According to r²SCAN+rVV10, BaS3 (P-42_1m) (calculated at 300 K) has a frequency below which heat is carried in 100 nm grains (50%) of 54 cm-1 and a frequency below which heat is carried in 100 nm grains (90%) of 94 cm-1.

According to HSE06+SOC, electrons in Pb3ZrTi2O9 (Cm) has a Seebeck coefficient at 900 K (doping 1e+18 per cm³) of -722 μV/K, a Seebeck coefficient at 900 K (doping 1e+19 per cm³) of -524 μV/K, a Seebeck coefficient at 900 K (doping 1e+20 per cm³) of -328 μV/K and a Seebeck coefficient at 900 K (doping 1e+21 per cm³) of -141 μV/K.

According to r²SCAN+SOC, conduction-band electrons in AlInZnF6 (Imma) has a Seebeck coefficient at 600 K (doping 1e+18 per cm³) of -706 μV/K, a Seebeck coefficient at 600 K (doping 1e+19 per cm³) of -508 μV/K, a Seebeck coefficient at 600 K (doping 1e+20 per cm³) of -312 μV/K and a Seebeck coefficient at 600 K (doping 1e+21 per cm³) of -133 μV/K.

According to DFT (r2SCAN), the O 1s level in Sc4O (Cmce) (reference: IrO2, in space group 136) has a binding energy from the Fermi level of 531.21 eV, a binding energy shift of 1.21 eV, an initial state part of the shift of 0.73 eV and a screening part of the shift of 0.48 eV.